Computed values

| crystal | symmetry | case | method | remark | result |
|---|---|---|---|---|---|
| (10-10) Mo1 N2 Ti1 surface | P-3m1 | 4.9 Å thick film | DFT-PBE | - | surface energy 1.81 J/m² |
| (100) tetragonal HfO2 surface | - | 3.6 Å thick film | DFT-r2SCAN | doubtful: it includes the strain energy of another functional's geometry | surface energy 1.14 J/m² |
| Mg3 Sn1 | - | film, in (0001) orientation,, ~10 Å thick, outermost Mg replaced by Zn | DFT (LDA) | doubtful | density of states within about 0.2 eV of the Fermi level 0.461 states/eV per atom |
| Ir1 Sb1 Te1 | Pca21 | - | DFT-PBE | - | calculated smallest direct gap 0.806 eV |
| (0001) C1 Cr2 N1 surface | P-3m1 | 8.1 Å thick film | DFT-r2SCAN | - | density of states within about 0.2 eV of the Fermi level 0.647 states/eV per atom; spin polarisation near the Fermi level 57.57 %; largest spin moment on one atom 2.267 μB |
| HfTaNbC3 | P3m1 | - | DFT-PBE | doubtful: it includes the strain energy of another functional's geometry | formation energy -0.80 eV per atom |
| Ga1 Sb1 | - | film, in (110) orientation,, ≈11-Å-thick layer | HSE06@PBE | - | calculated smallest direct gap 1.150 eV |
| (110) Al1 Cu1 Te2 surface | I-42d | 8.6 Å thick film | DFT-PBE | - | surface energy 0.32 J/m² |
| (100) Al2 As1 Ga3 P4 surface | Imm2 | 3.9 Å thick film | HSE06@PBE | - | electron affinity 3.45 eV |
| rhombohedral Bi2Te3 | - | two-dimensional structure, layer count 2 | r2SCAN+D4 | - | cleavage energy 0.25 J/m² |
| As1 In3 P1 Sb1 | P3m1 | - | PET-OMAD-S (machine-learned potential) | - | elastic constant C44 20.44 GPa; Poisson's ratio (Hill average) 0.306; Vickers hardness (empirical estimate) 3.469 GPa; longitudinal speed of sound in a polycrystal 3.898 km/s; transverse speed of sound in a polycrystal 2.060 km/s; elastic Debye temperature 222.5 K |
| Pb1 S1 Se1 Sn1 | - | two-dimensional structure | DFT-r2SCAN | doubtful: it includes the strain energy of another functional's geometry | energy of mixing from Sn2SSe and Pb2SSe as such sheets -3.578 meV/atom |
| WTe2 | - | I substituting for Te in a sheet, 1 in 24 | DFT-PBEsol | doubtful | mean distance from the doped site to its 3 nearest neighbours 2.784 Å |
| Na2BrCl | P4/mmm | neutral Li interstitial, 32-atom cell | PBE+D4 | - | calculated widest gap near the Fermi level 4.518 eV; calculated gap between filled and empty levels 0.000 eV |
| S1 Se1 Sn2 | P21/m | two-dimensional structure, 1L | rev-vdW-DF2 | - | electron effective mass 0.20 electron masses |
| C2 Hf2 N3 Ti3 | I4/mmm | P atom occupying a C lattice site, 25% P-doped | DFT (LDA) | - | density of states within about 0.4 eV of the Fermi level 0.390 states/eV per atom |